First-principles data

zinc orthoborate (Zn3(BO3)2) (Pnnm, no. 58), (100) slab, against: CdTe by band alignment (HSE06, as a correction to r2SCAN+rVV10) -> HSE06 conduction band offset relative to CdTe 2.68 eV, valence-band discontinuity ΔE_v seen by holes from CdTe (HSE06 hybrid functional) 0.55 eV, HSE06 min(CBO, VBO) vs. CdTe 0.55 eV